| compound | space group | system | method | remark | net spin moment [μB/atom] |
|---|---|---|---|---|---|
| Mn3Pb | P4mm | - | rSCAN | - | 0.00 |
| Rb2AgCrI6 | P-3m1 | spins antiparallel between neighbouring (10-10) planes | DFT-PBEsol | - | 0.00 |
| Ru4FeGa5 | P4/mmm | - | DFT-PBEsol | doubtful | 0.13 |
| GdRuGe2 | P21/m | - | DFT-PBEsol | - | 1.75 |
| ScNbMnFe | P42/mmc | - | AM05 | - | 0.12 |
| Fe4NiGa2 | R-3m | - | DFT-PBEsol | - | 1.18 |
| Fe7Co2 | P-3m1 | (0001) plane strained biaxially by +1.5% | HSEsol | - | 2.58 |
| ordered MnClBr0.5I0.5 | Cm | magnetic moments in a 120° spiral | rev-vdW-DF2 | - | 0.00 |
| ordered FeSn0.8Si0.2 | P4/mmm | - | DFT-HSE06 | - | 0.92 |
| LaMn2SiGeC | P4mm | - | DFT-r2SCAN | - | 0.99 |
| KNaMnH6 | I-4m2 | - | DFT-PBEsol | - | 0.33 |
| CuCr5Se8 | F-43m | +2.4% biaxial strain in the (001) plane, other dimensions held | DFT-PBEsol | - | 1.07 |